Computed values

* Zr5Mn4Ir (P4/mmm): r2SCAN net spin moment 0.00 μB/atom
* RbHgZnF6 (rubidium mercury zinc fluoride) (C2/m): r2SCAN net spin moment 0.00 μB/atom
* Ba2GdInS5 (barium gadolinium indium sulfide) (Cmc21): r2SCAN+rVV10 net spin moment 0.00 μB/atom
* Tl2NpO4 (thallium neptunium oxide) (I4/mmm): r2SCAN+U net spin moment 0.00 μB/atom
* YCu3Ti4O12 (yttrium copper titanium oxide) (Im-3): r2SCAN+U net spin moment 0.10 μB/atom
* Li3NpTi2S6 (lithium neptunium titanium sulfide) (P-1): r2SCAN net spin moment 0.50 μB/atom
* K2Co(OH)6 (R-3): r2SCAN+U net spin moment 0.00 μB/atom
* Ti4Cr9 intermetallic (R-3m): r2SCAN net spin moment 0.00 μB/atom
* RaRuCl6 (radium ruthenium chloride) (C2/c): r2SCAN+rVV10 net spin moment 0.00 μB/atom
* CsTiI3 (C2/c): r2SCAN+U+rVV10 net spin moment 0.00 μB/atom
* Ba2Sr5Bi3O2 (barium strontium bismuth oxide) (I4/mmm): r2SCAN+rVV10 net spin moment 0.07 μB/atom
* CsReF6 (R-3): r2SCAN net spin moment 0.25 μB/atom